Calculated properties

Task: estimate the DFT-r2SCAN result for N at the asymmetric 82° grain boundary (-1 3 -2)/(-1 0 1) in C54 TiSi2 (lowest arrangement found, 4.97 solute atoms per nm², with a the shortest axis and c the longest) (remark: the solute changed the boundary's structure; a lower structure may exist).
Answer: shortest N-Si distance 1.73 Å, mean Bader charge of the N solute atoms -2.19 e and mean Voronoi volume of the N solute atoms 10.8 Å³